Computed values

We ran PBEsol ΔSCF on r2SCAN+rVV10 geometries on a Cl atom (bonded to Mo; one of 4 alike) of intact adsorbed MoOCl4 on α-cristobalite SiO₂(101) surface with 4.9 single silanol groups per nm² (adsorbed at an areal density of 0.61/nm²) (remark: its lab check passed, but had no case like this) and found that its Cl 2p3/2 XPS binding energy referred to the vacuum level of the surface before adsorption and calibrated to a single measured peak is 204.72 eV.
We ran PBEsol ΔSCF on r2SCAN+rVV10 geometries on a Cl atom (in Cl5Si2; bonded to Si; Cl-Si 2.07 Å) of reacted Si2Cl6 (split into Cl5Si2 (on Cu) and Cl (on Cu)) on clean Cu(111) surface (adsorbed at an areal density of 1.14/nm²) (remark: its lab check passed, but had no case like this; other products may be lower) and found that its Cl 2p3/2 core-level binding energy (CLBE, Fermi-level reference, aligned to one measured peak) is 199.57 eV.
When a Cl atom (bonded to Ta, and to Ru of the surface; one of 2 alike) of intact adsorbed TaCl5 on Ru(0001) surface with a 1/4 ML p(2×2) oxygen adlayer in hcp hollow sites (adsorbed at an areal density of 0.99/nm²) is calculated with r2SCAN ΔSCF on r2SCAN+rVV10 geometries (remark: its lab check passed, but had no case like this), the Cl 2p3/2 core-level binding energy (CLBE, Fermi-level reference, aligned to one measured peak) is 198.80 eV.
When a Cl atom (in C3H7Cl2Si; bonded to Si; one of 2 alike) of reacted Si(nPr)Cl3 (split into C3H7Cl2Si (on O) and Cl (on Hf)) on am-HfO₂ with a surface OH concentration of 6.7 per nm² (adsorbed at an areal density of 0.84/nm²) is calculated with HSE06 ΔSCF on r2SCAN+rVV10 geometries (remark: its lab check passed, but had no case like this; one small patch, and a learned potential made the glass; other products may be lower), the Cl 2p3/2 XPS binding energy referred to the vacuum level of the surface before adsorption and calibrated to a single measured peak is 204.64 eV.
We ran PBEsol ΔSCF on r2SCAN+rVV10 geometries on a Cl atom (in Cl3Hf; bonded to Hf; Cl-Hf 2.36 Å) of the adsorbed product of the step O-H* + HfCl4 → O-HfCl3* + HCl on am-Al₂O₃ with a surface OH concentration of 7.2 per nm² (adsorbed at an areal density of 0.90/nm²) (remark: its lab check passed, but had no case like this; one small patch, and a learned potential made the glass; the surface is metastable, as it has a lower form; the product may have lower forms) and found that its Cl 2p3/2 XPS binding energy referred to the vacuum level of the surface before adsorption and calibrated to a single measured peak is 203.32 eV.
When a Cl atom (in Cl3Ti; bonded to Ti, and to Ni of the surface) of reacted TiCl4 (split into Cl3Ti (on Ni and Si) and Cl (on Si)) on pristine NiSi(010) in the Pnma setting with b as the smallest lattice parameter (adsorbed at an areal density of 0.89/nm²) is calculated with PBEsol ΔSCF on r2SCAN+rVV10 geometries (remark: its lab check passed, but had no case like this; the thin slab distorts; the surface is metastable, as it has a lower form; other products may be lower), the Cl 2p3/2 core-level binding energy (CLBE, Fermi-level reference, aligned to one measured peak) is 198.52 eV.
When a Cl atom (in AlCl2H5HfN3; bonded to Al) of the adsorbed product of the step Hf-N-H* + AlCl3 → Hf-N-AlCl2* + HCl (earlier: HfCl4 binds at N-H and loses Cl as HCl, then NH3 replaces the grafted group's Cl with NH2, releasing HCl (three times)) on β-Si3N4(0001) with 6.0 NH2 and 6.0 NH per nm² (coverage 0.67 per nm²) is calculated with r2SCAN ΔSCF on r2SCAN+rVV10 geometries (remark: its lab check passed, but had no case like this; the product may have lower forms), the Cl 2p3/2 XPS binding energy referred to the vacuum level of the surface before adsorption and calibrated to a single measured peak is 202.58 eV.
When a Cl atom (in Cl2HSi; bonded to Si; one of 2 alike) of the adsorbed product of the step Si-H* + SiHCl3 → Si-SiHCl2* + HCl on silicon (100) surface in the 2×1 reconstruction with one hydrogen atom bonded to each dimer atom (adsorbed at an areal density of 0.85/nm²) is calculated with HSE06 ΔSCF on r2SCAN+rVV10 geometries (remark: its lab check passed, but had no case like this; the product may have lower forms), the Cl 2p3/2 XPS binding energy referred to the vacuum level of the surface before adsorption and calibrated to a single measured peak is 204.42 eV.
When a Cl atom (in Cl4Ta; bonded to Ta, and to Ir of the surface; one of 3 alike) of the adsorbed product of the step TaCl5 → TaCl4* + Cl* on clean Ir(111) surface (adsorbed at an areal density of 0.98/nm²) is calculated with PBEsol ΔSCF on r2SCAN+rVV10 geometries (remark: its lab check passed, but had no case like this; the product may have lower forms), the Cl 2p3/2 core-level binding energy (CLBE, Fermi-level reference, aligned to one measured peak) is 198.74 eV.